Relaxed structures from a DFT study of these cases:
- an O vacancy with added 2 F near the interface of Al-doped HfO2/SiO2 on Si(001)
- an O vacancy near the interface of Al-doped HfO2/SiO2 on Si(001)

They can include metastable forms and reference structures, such as a clean host or a free molecule. Learned potentials proposed many of the starting structures, and made any amorphous part.

A periodic cell (Al4F2H4Hf30O129Si122), relaxed in r2SCAN:
291
Lattice="10.8885 0 0 0 10.8885 0 1.0586 -0.7859 38.2747" pbc="T T T"
O 3.003 2.798 0.125
Si 9.415 9.196 0.274
Si 1.977 1.56 0.397
Si 6.473 0.768 0.547
Si 9.982 4.25 0.458
Si 1.246 6.508 0.519
Si 7.267 6.918 0.53
Si 4.125 3.851 0.648
Si 4.83 9.933 0.629
Si 0.256 2.618 1.671
Si 0.128 8.144 1.728
Si 8.342 10.785 1.677
Si 3.02 -0.031 1.778
Si 5.669 2.589 1.838
Si 2.903 5.436 1.826
Si 8.434 5.369 1.824
Si 5.715 8.127 1.813
Si 9.748 1.275 3.022
Si 1.583 9.477 3.049
Si 1.573 3.99 3.14
Si 7.053 3.993 3.127
Si 4.307 6.785 3.135
Si 4.294 1.305 3.246
Si 9.744 6.773 3.188
Si 7.089 9.44 3.194
Si 0.234 -0.051 4.429
Si 5.699 -0.072 4.528
Si 8.434 2.646 4.459
Si 2.936 2.683 4.548
Si 0.238 5.383 4.494
Si 5.685 5.39 4.465
Si 2.939 8.143 4.471
Si 8.41 8.102 4.57
Si 7.068 1.313 5.846
Si 1.611 6.754 5.836
Si 9.796 9.487 5.85
Si 1.572 1.3 5.86
Si 4.334 4.049 5.852
Si 9.764 4.023 5.853
Si 7.027 6.735 5.883
Si 4.309 9.472 5.87
Si 2.956 -0.044 7.227
Si 8.429 -0.041 7.198
Si 0.237 2.677 7.225
Si 5.7 2.681 7.198
Si 2.988 5.418 7.199
Si 8.41 5.383 7.23
Si 0.253 8.113 7.201
Si 5.671 8.112 7.232
Si 4.343 1.329 8.576
Si 9.768 1.306 8.578
Si 7.047 4.025 8.585
Si 1.634 4.056 8.552
Si 4.323 6.754 8.597
Si 9.783 6.766 8.585
Si 1.592 9.469 8.573
Si 7.059 9.5 8.559
Si 11.12 -0.062 9.935
Si 5.722 -0.022 9.942
Si 2.981 2.7 9.927
Si 8.409 2.657 9.93
Si 0.298 5.417 9.931
Si 5.7 5.397 9.943
Si 2.956 8.126 9.93
Si 8.416 8.156 9.93
Si 1.609 1.311 11.249
Si 9.821 4.008 11.222
Si 4.324 9.497 11.249
Si 4.349 4.04 11.315
Si 1.629 6.793 11.343
Si 7.055 6.795 11.273
Si 9.752 9.508 11.345
Si 7.087 1.321 11.356
Si 8.512 5.429 12.514
Si 2.994 -0.007 12.6
Si 11.119 2.618 12.62
Si 5.646 8.148 12.627
Si 5.724 2.699 12.692
Si 3.023 5.426 12.68
Si 11.137 8.171 12.697
Si 8.423 -0.029 12.783
Si 1.62 4.006 13.894
Si 7.145 4.148 13.899
Si 4.354 1.308 14.022
Si 9.79 6.755 14
Si 1.623 9.575 14.006
Si 4.369 6.771 14.1
Si 6.975 9.479 14.056
Si 9.812 1.327 14.174
Si 7.967 7.679 15.144
Si 10.985 5.133 15.237
Si 6.333 5.943 15.163
Si 2.82 2.549 15.263
Si 8.662 3.06 15.302
Si 3.101 8.348 15.319
Si 5.337 10.552 15.412
Si 0.654 0.282 15.478
O 1.723 1.462 15.834
O 9.837 4.101 15.78
O 4.228 9.417 15.823
H 3.451 3.233 16.419
O 0.947 5.601 16.549
O 2.288 7.847 16.644
H 8.264 8.002 16.559
O 7.864 2.665 16.666
O 6.337 5.468 16.738
O 5.768 0.277 16.845
O 11.259 -0.344 16.976
Si 1.255 6.903 17.447
O 10.72 7.604 17.746
O 9.571 1.291 18.011
O 4.139 5.435 18.059
Si 8.236 2.172 18.158
Si 5.704 5.784 18.171
Si 10.554 0.08 18.366
Si 5.969 0.175 18.455
O 5.779 7.325 18.626
O 6.987 1.392 18.773
O 6.747 9.693 18.798
O 1.911 6.505 18.869
O 9.745 9.7 18.946
O 8.313 7.581 18.983
Si 9.841 8.085 19.011
O 8.512 3.366 19.208
O 4.642 0.352 19.347
O 6.381 4.871 19.302
Si 3.115 5.52 19.293
Si 6.872 8.217 19.408
O 2.566 4.021 19.499
O 0.615 0.511 19.642
Si 7.542 4.208 20.177
O 10.524 7.584 20.381
F 11.428 3.051 20.565
O 3.805 5.981 20.691
Si 2.087 3.304 20.844
O 8.535 5.345 20.801
O 9.311 0.932 21.016
O 6.683 8.176 21.014
Si 10.867 0.433 21.137
O 3.036 2.076 21.198
O 6.536 0.416 21.272
Hf 4.517 0.724 21.303
O 6.808 3.4 21.389
O 11.079 9.874 21.793
Si 7.993 0.527 21.858
O 2.04 4.36 22.116
F 0.663 1.357 22.249
O 2.051 7.667 22.202
Hf 10.966 7.986 22.222
O 3.674 10.11 22.183
Si 9.022 5.708 22.27
Hf 3.221 6.175 22.546
Al 7.464 8.473 22.502
O 8.421 9.967 22.534
O 10.619 5.632 22.617
O 8.845 7.321 22.653
O 7.892 1.421 23.24
O 5.01 1.683 23.234
Hf 6.627 3.034 23.325
O 8.107 4.809 23.27
Al 0.851 4.436 23.534
O 4.296 7.515 23.562
Hf 2.889 9.21 23.696
O 6.851 8.83 24.127
O 0.847 8.602 24.238
O 4.995 3.945 24.279
O 1.978 5.669 24.268
O 1.89 3.059 24.464
O 10.334 3.76 24.515
Hf 8.4 -0.309 24.623
O 2.652 0.271 24.65
O 10.172 0.53 24.601
Hf 3.701 2.138 24.744
Hf 8.701 5.011 25.249
Hf 11.116 2.033 25.346
O 7.385 3.376 25.336
O 6.888 6.113 25.319
Hf 5.55 7.832 25.322
O 3.933 9.161 25.482
O 10.146 6.272 25.712
O 7.453 0.78 25.862
O 4.265 6.237 26.021
Hf 10.926 8.146 26.02
O 9.197 9.265 25.971
Hf 5.656 4.659 26.14
Hf 2.452 5.239 26.137
O 4.385 1.233 26.447
O 3.772 3.698 26.576
Hf 2.931 -0.278 26.692
O 1.564 1.458 26.75
O 1.432 6.77 27.029
O 10.006 2.177 27.097
O 0.905 4.238 27.091
O 6.356 8.478 27.102
O 1.363 9.29 27.126
Hf 7.987 2.167 27.153
O 8.627 4.58 27.318
O 6.183 3.182 27.578
O 9.835 7.596 27.818
O 6.066 5.79 27.912
Hf 10.355 5.614 27.974
Hf 8.549 9.184 27.978
O 3.79 9.023 28.222
O 7.86 0.301 28.314
Hf 4.355 2.319 28.304
Hf 0.926 2.558 28.43
O 2.988 0.722 28.59
Hf 1.983 7.941 28.669
Hf 5.573 7.618 28.771
O 3.541 6.545 29.012
O 10.091 9.911 29.021
O 2.711 3.355 29.071
Hf 7.037 4.635 29.203
O 7.906 2.756 29.402
O 10.784 4.046 29.429
O 7.572 8.2 29.398
O 5.34 0.871 29.47
O 11.56 6.566 29.587
O 5.159 3.813 29.829
O 8.844 5.688 29.777
Hf 3.789 -0.601 29.911
Hf 7.337 1.008 30.061
O 1.804 9.435 30.111
O 11.641 1.479 30.232
Hf 3.549 4.961 30.224
O 6.382 6.258 30.452
O 4.98 8.634 30.493
Hf 10.855 -0.455 30.691
Al 8.023 7.033 30.765
Hf 10.862 5.305 31.015
O 8.851 0.16 31.117
O 1.906 4.817 31.422
O 3.751 -0.105 31.8
O 6.496 0.26 31.811
O 3.985 6.104 31.809
Al 1.159 2.16 31.855
O 9.416 6.58 32.033
O 7.423 8.206 32.024
O 10.032 9.135 32.201
O 10.823 3.432 32.322
Hf 5.37 7.595 32.278
O 11.768 7.041 32.506
O 11.409 0.627 32.583
O 2.699 2.453 32.603
Si 5.088 -0.021 32.664
Hf 7.92 9.991 32.74
Si 10.328 7.677 32.881
O 7.224 3.423 33.109
Hf 2.495 6.003 33.239
O 6.225 6.029 33.21
O 3.467 7.982 33.339
O 5.604 9.454 33.261
O 5.059 1.368 33.464
O 4.632 3.908 33.514
O 9.109 1.39 33.568
Si 3.881 2.469 33.689
Si 6.139 4.53 33.734
Si 10.642 0.908 33.992
Si 10.905 3.688 33.992
Si 8.246 2.698 34.172
O 1.014 4.89 34.185
O 9.371 3.828 34.526
O 10.066 7.956 34.477
O 11.366 2.225 34.605
O 3.419 -0.45 34.659
O 7.574 -0.492 34.666
Si 3.167 8.843 34.697
O 10.63 -0.377 34.945
O 3.433 5.852 34.987
O 1.588 8.592 34.969
O 3.454 2.101 35.224
O 6.582 4.552 35.275
O 7.443 2.034 35.394
Si 10.979 8.981 35.41
Si 7.038 0.509 35.825
Si 3.837 0.629 35.833
O 4.026 8.213 35.908
O 5.429 0.453 36.125
Si 3.893 6.637 36.303
Si 6.372 4.95 36.803
O 5.304 6.15 36.912
O 10.836 8.895 37.006
O 2.886 0.252 37.104
O 7.821 0.23 37.214
O 7.758 5.437 37.444
H 10.389 2.911 37.516
O 2.807 6.527 37.479
H 5.608 8.832 37.487
O 5.859 3.635 37.562
O 1.268 4.578 38.245
O 9.393 7.231 38.249

A periodic cell (Al4F2H4Hf30O129Si122), relaxed in HSE06:
291
Lattice="10.8885 0 0 0 10.8885 0 1.0586 -0.7859 38.2747" pbc="T T T"
O 2.986 2.801 0.152
Si 9.41 9.187 0.292
Si 1.974 1.554 0.408
Si 9.965 4.241 0.471
Si 1.232 6.488 0.537
Si 6.468 0.756 0.579
Si 7.264 6.92 0.556
Si 4.113 3.844 0.672
Si 4.821 9.93 0.656
Si 0.239 2.603 1.672
Si 0.113 8.127 1.739
Si 8.33 10.767 1.699
Si 2.882 5.421 1.848
Si 8.421 5.36 1.84
Si 5.699 8.118 1.83
Si 3.004 10.85 1.793
Si 5.65 2.575 1.857
Si 9.728 1.267 3.027
Si 1.546 3.973 3.146
Si 7.03 3.987 3.133
Si 4.283 6.778 3.144
Si 1.56 9.469 3.052
Si 9.724 6.763 3.198
Si 7.067 9.429 3.207
Si 4.271 1.296 3.257
Si 0.205 -0.064 4.426
Si 5.669 -0.087 4.53
Si 8.405 2.634 4.456
Si 0.208 5.366 4.493
Si 5.654 5.377 4.466
Si 2.909 8.133 4.471
Si 2.904 2.669 4.55
Si 8.382 8.085 4.575
Si 7.033 1.302 5.838
Si 4.297 4.037 5.845
Si 9.728 4.011 5.846
Si 1.573 6.74 5.826
Si 9.763 9.475 5.842
Si 1.536 1.286 5.854
Si 6.991 6.721 5.879
Si 4.273 9.461 5.865
Si 2.914 -0.059 7.216
Si 8.388 -0.058 7.18
Si 5.656 2.664 7.184
Si 11.083 2.66 7.21
Si 2.941 5.4 7.183
Si 8.368 5.364 7.219
Si 0.213 8.096 7.186
Si 5.629 8.096 7.219
Si 1.584 4.038 8.533
Si 7.013 9.488 8.536
Si 4.296 1.314 8.559
Si 9.721 1.29 8.555
Si 6.996 4.01 8.565
Si 4.268 6.74 8.572
Si 9.735 6.753 8.563
Si 1.547 9.453 8.553
Si 11.066 -0.081 9.903
Si 5.671 -0.042 9.918
Si 8.349 2.631 9.898
Si 2.926 2.679 9.905
Si 5.632 5.378 9.908
Si 11.133 5.4 9.901
Si 2.907 8.112 9.906
Si 8.36 8.138 9.901
Si 1.556 1.28 11.218
Si 9.752 3.992 11.172
Si 6.97 6.788 11.225
Si 4.276 9.477 11.227
Si 7.025 1.302 11.328
Si 4.287 4.025 11.286
Si 1.576 6.776 11.305
Si 9.691 9.495 11.306
Si 8.402 5.4 12.435
Si 2.945 -0.037 12.575
Si 11.049 2.598 12.551
Si 2.969 5.419 12.646
Si 5.585 8.128 12.616
Si 11.074 8.152 12.641
Si 8.349 -0.06 12.747
Si 5.653 2.677 12.657
Si 1.541 3.993 13.814
Si 7.055 4.14 13.857
Si 9.664 6.743 13.876
Si 4.292 1.294 13.998
Si 1.574 9.525 13.964
Si 9.736 1.318 14.095
Si 4.31 6.752 14.091
Si 6.905 9.463 14.051
Si 10.848 5.129 15.071
Si 7.893 7.641 15.11
Si 2.738 2.554 15.196
Si 8.573 3.041 15.228
Si 6.257 5.907 15.181
Si 0.592 0.277 15.345
Si 3.045 8.32 15.33
Si 5.268 10.549 15.416
O 1.645 1.455 15.733
O 9.749 4.086 15.676
O 4.158 9.413 15.803
O 0.776 5.713 16.332
H 3.343 3.237 16.367
H 8.273 7.94 16.51
O 7.763 2.68 16.598
O 2.292 7.795 16.686
O 6.251 5.429 16.756
O 11.189 10.522 16.825
O 5.683 0.269 16.858
Si 1.153 6.87 17.362
O 9.598 1.405 17.809
O 10.719 7.695 17.756
Si 8.225 2.196 18.066
O 4.085 5.448 18.105
Si 10.524 0.162 18.188
Si 5.668 5.7 18.225
Si 5.982 0.15 18.45
O 7.082 1.303 18.728
O 1.651 6.158 18.711
O 5.838 7.211 18.724
O 6.669 9.615 18.748
O 9.666 9.839 18.804
O 8.365 7.632 18.998
Si 9.847 8.243 18.988
O 8.512 3.378 19.127
O 6.314 4.725 19.337
Si 2.992 5.505 19.279
O 4.745 0.397 19.442
O 0.632 0.642 19.398
Si 6.899 8.185 19.431
O 2.784 3.947 19.734
Si 7.56 4.146 20.18
O 10.55 7.978 20.413
O 3.455 6.326 20.582
O 8.496 5.34 20.789
Si 10.996 0.732 20.921
O 9.376 0.943 20.909
O 6.764 8.187 21.038
Si 3.079 3.532 21.249
O 6.744 0.157 21.346
Hf 4.759 0.602 21.424
O 6.994 3.237 21.403
O 3.313 2.002 21.498
F 0.628 2.059 21.618
F 4.454 4.267 21.783
O 11.413 10.358 21.815
Si 8.201 0.434 21.865
O 2.082 4.376 22.203
Si 9.083 5.69 22.238
Hf 10.862 8.517 22.246
O 1.893 7.915 22.3
O 3.814 10.056 22.254
O 10.637 5.474 22.537
Hf 3.045 6.368 22.494
Al 7.573 8.473 22.508
O 8.773 9.865 22.53
O 8.941 7.309 22.637
O 8.054 1.323 23.232
O 5.237 1.566 23.339
O 8.15 4.819 23.273
Hf 6.775 2.966 23.367
Al 0.86 4.469 23.536
O 4.225 7.549 23.552
Hf 2.877 9.302 23.745
O 6.926 8.868 24.097
O 1.924 5.768 24.268
O 0.735 8.797 24.278
O 5.158 3.783 24.407
O 2.028 3.17 24.618
O 10.412 3.777 24.572
Hf 8.537 -0.285 24.684
O 2.702 0.325 24.695
O 10.279 0.619 24.663
Hf 3.846 2.132 24.797
Hf 8.747 5.024 25.244
O 6.926 6.11 25.317
Hf 5.567 7.835 25.281
O 7.552 3.345 25.363
Hf 11.22 2.104 25.451
O 3.954 9.172 25.497
O 10.186 6.263 25.785
O 7.576 0.785 25.901
O 4.307 6.198 25.964
O 9.275 9.278 26.04
Hf 2.478 5.171 26.086
Hf 10.996 8.12 26.058
Hf 5.712 4.676 26.181
O 4.457 1.228 26.495
O 3.848 3.709 26.65
Hf 2.989 -0.267 26.753
O 1.632 1.449 26.845
O 1.516 6.737 27.038
O 0.957 4.215 27.125
O 6.319 8.442 27.065
O 1.435 9.273 27.146
Hf 8.072 2.197 27.197
O 10.087 2.187 27.183
O 8.672 4.594 27.351
O 6.258 3.187 27.6
O 6.113 5.799 27.943
O 9.957 7.625 27.872
Hf 10.412 5.612 27.998
Hf 8.674 9.222 28.042
O 3.833 9.04 28.255
O 7.931 0.312 28.36
Hf 4.428 2.336 28.35
Hf 0.991 2.565 28.507
O 3.076 0.725 28.64
Hf 2.039 7.93 28.683
Hf 5.618 7.629 28.77
O 3.61 6.565 29.048
O 2.776 3.354 29.131
O 10.183 9.943 29.078
Hf 7.103 4.651 29.221
O 7.957 2.767 29.442
O 7.629 8.205 29.382
O 5.411 0.882 29.517
O 10.841 4.055 29.47
O 11.636 6.551 29.611
O 5.217 3.832 29.842
O 8.91 5.706 29.796
Hf 3.849 -0.606 29.954
Hf 7.396 1.016 30.104
O 1.865 9.43 30.144
Hf 3.606 4.974 30.248
O 11.709 1.482 30.302
O 6.449 6.267 30.474
O 5.047 8.639 30.511
Hf 10.934 -0.451 30.761
Al 8.08 7.048 30.769
Hf 10.925 5.319 31.047
O 8.906 0.152 31.165
O 1.966 4.828 31.462
O 3.813 -0.114 31.843
O 4.042 6.106 31.839
O 6.553 0.266 31.851
Al 1.214 2.17 31.919
O 9.474 6.593 32.05
O 7.484 8.209 32.031
O 10.094 9.139 32.243
Hf 5.435 7.587 32.291
O 10.88 3.441 32.37
O 0.927 7.039 32.54
O 11.461 0.636 32.643
O 2.759 2.452 32.642
Si 5.147 -0.028 32.702
Hf 7.966 9.987 32.772
Si 10.379 7.678 32.911
O 7.285 3.427 33.162
O 6.279 6.022 33.237
Hf 2.547 6.004 33.266
O 5.677 9.443 33.278
O 3.523 7.974 33.38
O 5.113 1.358 33.505
O 4.693 3.895 33.546
O 9.166 1.408 33.62
Si 3.94 2.461 33.724
Si 6.191 4.53 33.77
Si 10.69 0.922 34.047
Si 10.956 3.699 34.037
Si 8.302 2.708 34.228
O 1.061 4.901 34.22
O 10.113 7.961 34.505
O 9.427 3.837 34.577
O 3.497 -0.467 34.689
O 7.616 -0.476 34.696
O 11.418 2.237 34.652
Si 3.211 8.834 34.732
O 10.67 -0.368 34.991
O 3.469 5.841 35.017
O 1.628 8.615 34.995
O 3.502 2.09 35.251
O 6.609 4.553 35.316
O 7.504 2.039 35.447
Si 11.018 8.987 35.442
Si 7.083 0.515 35.86
Si 3.888 0.622 35.86
O 4.04 8.196 35.956
O 5.476 0.463 36.162
Si 3.906 6.62 36.339
Si 6.379 4.942 36.84
O 5.313 6.14 36.953
O 10.86 8.882 37.033
O 2.92 0.243 37.116
O 7.844 0.219 37.255
H 10.37 2.908 37.53
O 7.761 5.425 37.48
O 2.811 6.497 37.501
H 5.598 8.83 37.516
O 5.858 3.634 37.598
O 1.251 4.565 38.266
O 9.38 7.235 38.268

A periodic cell (Al4F2H4Hf30O129Si122), relaxed in HSE06:
291
Lattice="10.8885 0 0 0 10.8885 0 1.0586 -0.7859 38.2747" pbc="T T T"
O 0.213 5.361 0.004
O 8.336 8.024 -0.002
O 3.006 2.81 0.153
Si 9.416 9.2 0.287
Si 1.988 1.569 0.416
Si 9.985 4.251 0.484
Si 1.248 6.504 0.546
Si 6.473 0.767 0.571
Si 7.269 6.928 0.551
Si 4.129 3.858 0.675
Si 4.83 9.937 0.664
Si 0.262 2.619 1.69
Si 0.129 8.147 1.741
Si 8.344 10.785 1.694
Si 3.022 -0.022 1.803
Si 8.435 5.374 1.841
Si 5.719 8.131 1.838
Si 5.67 2.59 1.859
Si 2.903 5.437 1.855
Si 9.749 1.277 3.034
Si 7.055 3.997 3.14
Si 1.582 9.482 3.062
Si 1.573 3.989 3.16
Si 4.308 6.789 3.155
Si 9.745 6.778 3.201
Si 7.092 9.445 3.211
Si 4.296 1.31 3.265
Si 0.232 -0.048 4.439
Si 5.7 -0.069 4.539
Si 8.435 2.649 4.467
Si 0.237 5.386 4.504
Si 5.685 5.392 4.476
Si 2.938 8.149 4.481
Si 2.937 2.687 4.564
Si 8.412 8.104 4.582
Si 1.61 6.758 5.842
Si 1.571 1.301 5.867
Si 7.068 1.317 5.852
Si 9.763 4.027 5.858
Si 4.334 4.053 5.861
Si 7.027 6.737 5.889
Si 4.308 9.475 5.876
Si 9.796 9.49 5.857
Si 2.954 -0.041 7.23
Si 8.427 -0.039 7.2
Si 0.236 2.679 7.228
Si 5.699 2.684 7.201
Si 2.986 5.421 7.201
Si 8.408 5.385 7.233
Si 0.252 8.115 7.204
Si 5.669 8.114 7.234
Si 4.341 1.331 8.573
Si 9.766 1.308 8.576
Si 7.045 4.027 8.583
Si 1.631 4.059 8.55
Si 4.321 6.756 8.596
Si 9.78 6.769 8.583
Si 1.59 9.471 8.572
Si 7.056 9.503 8.556
Si 11.116 -0.06 9.929
Si 5.719 -0.019 9.936
Si 2.978 2.702 9.92
Si 8.405 2.657 9.923
Si 0.294 5.419 9.924
Si 5.697 5.398 9.937
Si 2.953 8.128 9.923
Si 8.412 8.158 9.922
Si 1.605 1.314 11.238
Si 9.816 4.009 11.21
Si 4.319 9.5 11.238
Si 7.083 1.323 11.347
Si 4.347 4.04 11.305
Si 1.626 6.795 11.331
Si 7.05 6.798 11.262
Si 9.746 9.511 11.334
Si 8.502 5.426 12.498
Si 2.988 -0.005 12.586
Si 11.114 2.622 12.603
Si 5.643 8.152 12.609
Si 5.719 2.699 12.682
Si 3.02 5.427 12.662
Si 11.131 8.173 12.678
Si 8.418 -0.027 12.77
Si 1.618 4.008 13.874
Si 7.138 4.148 13.889
Si 4.349 1.306 14.006
Si 9.782 6.752 13.97
Si 6.969 9.482 14.037
Si 1.612 9.578 13.987
Si 4.364 6.776 14.073
Si 9.807 1.333 14.153
Si 6.324 5.949 15.141
Si 7.962 7.676 15.109
Si 2.814 2.549 15.241
Si 10.979 5.136 15.209
Si 8.659 3.064 15.286
Si 3.09 8.346 15.291
Si 5.326 10.545 15.395
Si 0.644 0.289 15.454
O 9.835 4.104 15.748
O 1.716 1.464 15.802
O 4.218 9.409 15.788
H 3.44 3.229 16.401
O 0.934 5.607 16.52
H 8.269 7.99 16.523
O 2.277 7.841 16.611
O 7.87 2.678 16.656
O 6.322 5.498 16.72
O 5.745 0.254 16.835
O 11.244 -0.324 16.953
Si 1.251 6.9 17.422
O 10.719 7.596 17.735
O 9.54 1.277 18.003
Si 8.218 2.171 18.147
O 4.15 5.436 18.065
Si 5.711 5.793 18.165
Si 10.542 0.082 18.346
Si 5.95 0.17 18.442
O 5.785 7.327 18.635
O 6.954 1.401 18.739
O 1.915 6.503 18.837
O 6.741 9.698 18.797
O 9.757 9.692 18.928
O 8.315 7.592 18.975
Si 9.846 8.081 19
O 8.496 3.347 19.215
O 4.633 0.341 19.344
O 6.397 4.875 19.285
Si 3.115 5.53 19.286
Si 6.877 8.225 19.407
O 2.57 4.034 19.501
O 0.594 0.519 19.624
Si 7.539 4.207 20.178
O 10.527 7.58 20.369
F 11.438 3.068 20.565
O 3.786 6.001 20.687
Si 2.093 3.317 20.844
O 8.54 5.334 20.801
O 9.294 0.923 21.013
O 6.695 8.19 21.011
Si 10.848 0.426 21.117
O 3.045 2.094 21.191
O 6.531 0.439 21.269
Hf 4.511 0.73 21.297
O 6.796 3.424 21.398
O 11.053 9.871 21.773
Si 7.982 0.531 21.863
O 2.042 4.365 22.122
F 0.656 1.344 22.22
O 2.048 7.692 22.204
Hf 10.962 7.988 22.209
O 3.667 10.131 22.197
Si 9.023 5.711 22.267
Hf 3.206 6.195 22.54
Al 7.462 8.475 22.507
O 10.618 5.642 22.614
O 8.846 7.325 22.64
O 8.403 9.978 22.551
O 7.888 1.428 23.24
O 5.005 1.695 23.23
Hf 6.624 3.039 23.329
O 8.113 4.821 23.275
Al 0.851 4.448 23.537
O 4.279 7.524 23.567
Hf 2.883 9.222 23.703
O 6.848 8.813 24.129
O 0.836 8.608 24.234
O 5 3.93 24.301
O 1.975 5.68 24.265
O 1.895 3.08 24.49
O 10.341 3.779 24.521
Hf 8.414 -0.292 24.631
O 10.17 0.566 24.623
O 2.651 0.283 24.668
Hf 3.704 2.143 24.75
O 7.388 3.385 25.342
Hf 8.693 5.019 25.256
O 6.879 6.11 25.327
Hf 5.54 7.834 25.327
Hf 11.118 2.061 25.373
O 3.927 9.169 25.485
O 10.137 6.275 25.734
O 7.466 0.788 25.872
O 4.258 6.231 26.016
Hf 10.928 8.147 26.024
O 9.203 9.277 25.982
Hf 2.446 5.233 26.134
Hf 5.652 4.664 26.153
O 4.377 1.245 26.454
O 3.771 3.709 26.593
Hf 2.93 -0.269 26.702
O 1.555 1.464 26.777
O 1.432 6.767 27.034
O 10.002 2.194 27.117
O 0.902 4.241 27.102
O 6.34 8.471 27.109
O 1.368 9.287 27.125
Hf 7.984 2.173 27.167
O 8.619 4.593 27.329
O 6.182 3.186 27.585
O 9.85 7.615 27.825
O 6.055 5.793 27.925
Hf 10.354 5.625 27.981
Hf 8.558 9.194 27.991
O 3.782 9.027 28.239
O 7.856 0.309 28.329
Hf 4.355 2.325 28.314
Hf 0.92 2.574 28.45
O 3.001 0.721 28.596
Hf 1.977 7.947 28.674
Hf 5.57 7.62 28.784
O 3.533 6.553 29.032
O 10.084 9.922 29.045
O 2.711 3.356 29.088
Hf 7.035 4.641 29.208
O 7.89 2.758 29.414
O 10.782 4.061 29.439
O 7.573 8.203 29.399
O 5.338 0.879 29.486
O 11.554 6.57 29.59
O 5.154 3.824 29.829
O 8.839 5.694 29.79
Hf 3.785 -0.601 29.923
Hf 7.329 1.01 30.076
O 1.798 9.442 30.114
Hf 3.545 4.967 30.236
O 11.641 1.489 30.256
O 6.38 6.267 30.457
O 4.978 8.636 30.504
Hf 10.848 -0.445 30.711
Al 8.021 7.04 30.768
Hf 10.861 5.319 31.025
O 8.839 0.16 31.141
O 1.902 4.835 31.435
O 3.75 -0.115 31.815
O 6.488 0.258 31.822
O 3.983 6.099 31.828
Al 1.161 2.167 31.879
O 9.42 6.594 32.038
O 7.421 8.2 32.033
O 10.027 9.143 32.217
O 10.828 3.439 32.34
Hf 5.374 7.584 32.286
O 11.763 7.049 32.519
O 11.407 0.635 32.601
O 2.704 2.46 32.618
Si 5.084 -0.029 32.676
Hf 7.905 9.986 32.753
Si 10.327 7.686 32.892
O 7.235 3.421 33.143
O 6.223 6.016 33.224
Hf 2.489 6.011 33.254
O 5.617 9.449 33.263
O 3.475 7.978 33.365
O 5.053 1.356 33.477
O 4.646 3.893 33.547
O 9.119 1.401 33.596
Si 3.884 2.461 33.705
Si 6.147 4.524 33.762
Si 10.647 0.917 34.013
Si 10.91 3.692 34.007
Si 8.257 2.703 34.205
O 1.012 4.897 34.195
O 10.073 7.969 34.487
O 11.376 2.232 34.617
O 9.383 3.831 34.551
O 3.441 -0.463 34.685
O 7.575 -0.484 34.68
Si 3.172 8.836 34.722
O 10.643 -0.368 34.964
O 3.417 5.853 35.005
O 1.592 8.6 34.986
O 3.454 2.088 35.235
O 6.594 4.551 35.301
O 7.464 2.033 35.427
Si 10.984 8.989 35.425
Si 7.048 0.51 35.845
Si 3.85 0.626 35.851
O 4.019 8.203 35.936
O 5.44 0.462 36.141
Si 3.885 6.626 36.321
Si 6.376 4.956 36.825
O 5.301 6.147 36.916
O 10.835 8.896 37.019
O 2.905 0.259 37.127
O 7.816 0.222 37.238
H 10.397 2.911 37.541
O 7.754 5.455 37.467
O 2.813 6.51 37.504
H 5.597 8.831 37.525
O 5.869 3.652 37.6
